Computed values

Sc2Cr4Ga3N3 (space group C2/c) by r2SCAN shifted to the HSE06 gap => calculated absorption threshold measured from the band-gap energy 0.40 eV, threshold energy for direct absorption of 10 per micrometer 1.17 eV, α_dir(589 nm) 62 per μm, ideal PCE at 0.5 μm absorber thickness (direct transitions only) 16.7 %
TlBa₂InO₅ (space group Ima2) by r2SCAN shifted to the HSE06 gap => calculated absorption threshold measured from the band-gap energy 0.87 eV, threshold energy for direct absorption of 10 per micrometer 2.89 eV, α_dir(589 nm) 0.012 per μm, ideal PCE at 0.5 μm absorber thickness (direct transitions only) 9.4 %
SbSeI (space group P21/m) by r2SCAN+rVV10 shifted to the HSE06 gap => calculated absorption threshold measured from the band-gap energy 0.37 eV, threshold energy for direct absorption of 10 per micrometer 2.22 eV, α_dir(589 nm) 8.1 per μm, ideal PCE at 0.5 μm absorber thickness (direct transitions only) 20.4 %
C₁₂H₉Ag₃As₂N₂O₁₂ (space group P1̄) by r2SCAN+rVV10 shifted to the HSE06 gap => calculated absorption threshold measured from the band-gap energy 0.20 eV, threshold energy for direct absorption of 10 per micrometer 3.77 eV, α_dir(589 nm) 0.00 per μm, ideal PCE at 0.5 μm absorber thickness (direct transitions only) 11.1 %